Calculated properties

ZrSiC2 (space group P-6m2)
functional: rev-vdW-DF2
density ρ: 3.845 g/cm³
average nearest-neighbour interatomic distance: 2.003 Å
lattice parameter a: 3.469 Å
unit cell dimension c: 5.939 Å
average Zr-site bond length (3 nearest neighbors): 2.003 Å

NiZnO2 (space group P1)
functional: GGA-PBE
density ρ: 5.619 g/cm³
average nearest-neighbour interatomic distance: 1.966 Å
lattice parameter a: 3.209 Å
b: 5.768 Å
unit cell dimension c: 5.798 Å
average Ni-site bond length (4 nearest neighbors): 2.019 Å